{"compound": "L12 FePd₃(3 1 1) surface", "system": "6.9 Å thin film", "method": "HSE06", "remark": "doubtful: the cells may be in different spin or electronic states, so their differences needn't come from the stated change", "near-Fermi-level density of states (DOS, window half-width ≈ 0.2 eV) [states/eV per atom]": 0.299, "degree of spin polarisation around E_F [%]": -28.76, "largest local magnetic moment (spin contribution) [μB]": 3.855}
{"compound": "PtPd2Au", "space_group": "R-3m", "system": "(11-20) surface, 11.1 Å film", "method": "HSE12s", "near-Fermi-level density of states (DOS, window half-width ≈ 0.2 eV) [states/eV per atom]": 0.655}
{"compound": "Pt₃Pd₂Zn₄", "space_group": "P3̄m1", "method": "BLYP", "near-Fermi-level density of states (DOS, window half-width ≈ 0.2 eV) [states/eV per atom]": 0.268}
{"compound": "Ag₂Te₂Se(1 0 0) surface", "space_group": "C2/m", "system": "6.9 Å thin film", "method": "r²SCAN", "near-Fermi-level density of states (DOS, window half-width ≈ 0.2 eV) [states/eV per atom]": 0.636}
{"compound": "Ti₃Ir₂CuGaAl₂(0 1 0) surface", "space_group": "Amm2", "system": "6.2 Å thin film", "method": "r²SCAN", "near-Fermi-level density of states (DOS, window half-width ≈ 0.2 eV) [states/eV per atom]": 0.721}
{"compound": "ordered SrNi₂Ge₀.₅Si₀.₅", "space_group": "P3̄m1", "method": "PBEsol", "near-Fermi-level density of states (DOS, window half-width ≈ 0.2 eV) [states/eV per atom]": 0.612, "VRH shear modulus G [GPa]": 37.37, "Hill-averaged Young's modulus [GPa]": 97.39, "elastic tensor component C11 [GPa]": 197.1, "elastic tensor component C12 [GPa]": 78.83, "elastic tensor component C13 [GPa]": 27.02}
{"compound": "Zr₂RuGe₂(1 0 0) surface", "space_group": "P4/mbm", "system": "16.1 Å thin film", "method": "r²SCAN+D3(BJ)", "near-Fermi-level density of states (DOS, window half-width ≈ 0.2 eV) [states/eV per atom]": 0.514}
{"compound": "ZrRhAg₂(1 0 0) surface", "space_group": "I4/mmm", "system": "3.8 Å thin film", "method": "HSE06", "near-Fermi-level density of states (DOS, window half-width ≈ 0.2 eV) [states/eV per atom]": 0.505}
{"compound": "DyNi2Ge2", "space_group": "I4/mmm", "system": "(100) surface, 4.0 Å film", "method": "r²SCAN", "near-Fermi-level density of states (DOS, window half-width ≈ 0.2 eV) [states/eV per atom]": 1.033, "degree of spin polarisation around E_F [%]": -40.00, "largest local magnetic moment (spin contribution) [μB]": 4.614}
{"compound": "HfTa3C2As2", "space_group": "P3m1", "system": "(11-20) surface, 5.0 Å film", "method": "r²SCAN", "near-Fermi-level density of states (DOS, window half-width ≈ 0.2 eV) [states/eV per atom]": 0.485}
{"compound": "Zr₃Ta₂AlC₂", "space_group": "P3m1", "method": "PBEsol", "near-Fermi-level density of states (DOS, window half-width ≈ 0.2 eV) [states/eV per atom]": 0.646}
{"compound": "Mn₂Fe₄Ni", "space_group": "R3̄m", "method": "PBEsol", "near-Fermi-level density of states (DOS, window half-width ≈ 0.2 eV) [states/eV per atom]": 1.516}
{"compound": "NbPdSi(101̄0) surface", "space_group": "P6̄2m", "system": "14.8 Å thin film", "method": "LDA", "near-Fermi-level density of states (DOS, window half-width ≈ 0.2 eV) [states/eV per atom]": 0.710}
{"compound": "Hf₂Rh₂In(1 0 0) surface", "space_group": "P4/mbm", "system": "7.5 Å thin film", "method": "PBEsol", "remark": "doubtful", "near-Fermi-level density of states (DOS, window half-width ≈ 0.2 eV) [states/eV per atom]": 0.766}
{"compound": "Sc₂Ir₃Ga(101̄0) surface", "space_group": "P3̄m1", "system": "3.8 Å thin film", "method": "r²SCAN", "remark": "doubtful", "near-Fermi-level density of states (DOS, window half-width ≈ 0.2 eV) [states/eV per atom]": 0.332}
{"compound": "BaFeP", "space_group": "P4/nmm", "method": "PBEsol", "near-Fermi-level density of states (DOS, window half-width ≈ 0.2 eV) [states/eV per atom]": 0.809, "VRH shear modulus G [GPa]": 18.24, "Hill-averaged Young's modulus [GPa]": 47.09, "elastic tensor component C11 [GPa]": 125.5, "elastic tensor component C12 [GPa]": 20.19, "elastic tensor component C13 [GPa]": 15.08}
{"compound": "SrIrCoB2", "space_group": "I-4m2", "system": "(100) surface, 7.5 Å film", "method": "LDA", "remark": "doubtful", "near-Fermi-level density of states (DOS, window half-width ≈ 0.2 eV) [states/eV per atom]": 0.415}
{"compound": "AuAg₂Sn(1 0 0) surface", "space_group": "I4̄m2", "system": "8.6 Å thin film", "method": "r²SCAN+rVV10", "near-Fermi-level density of states (DOS, window half-width ≈ 0.2 eV) [states/eV per atom]": 0.348}
{"compound": "BaIrGa₂(101̄0) surface", "space_group": "P6₃/mmc", "system": "3.7 Å thin film", "method": "vdW-DF-cx", "near-Fermi-level density of states (DOS, window half-width ≈ 0.2 eV) [states/eV per atom]": 0.720}
{"compound": "Au₅Cu₄Ge(1 1 0) surface", "space_group": "P4/mmm", "system": "6.6 Å thin film", "method": "r²SCAN", "remark": "doubtful", "near-Fermi-level density of states (DOS, window half-width ≈ 0.2 eV) [states/eV per atom]": 0.321}
{"compound": "Ti₄In(0 1 0) surface", "space_group": "Immm", "system": "7.8 Å thin film", "method": "LDA", "near-Fermi-level density of states (DOS, window half-width ≈ 0.2 eV) [states/eV per atom]": 1.792}
{"compound": "BaAuAgGe₂(1 0 0) surface", "space_group": "I4̄m2", "system": "9.1 Å thin film", "method": "r²SCAN", "near-Fermi-level density of states (DOS, window half-width ≈ 0.2 eV) [states/eV per atom]": 0.416}
{"compound": "MnCoGe(101̄0) surface", "space_group": "P6₃/mmc", "system": "7.0 Å thin film", "method": "LDA", "near-Fermi-level density of states (DOS, window half-width ≈ 0.2 eV) [states/eV per atom]": 0.895, "degree of spin polarisation around E_F [%]": -16.72, "largest local magnetic moment (spin contribution) [μB]": 2.599}
{"compound": "Nb₂CSe₂", "space_group": "R3̄m", "system": "sheet, 3 ML", "method": "LDA (VWN)", "near-Fermi-level density of states (DOS, window half-width ≈ 0.2 eV) [states/eV per atom]": 0.238}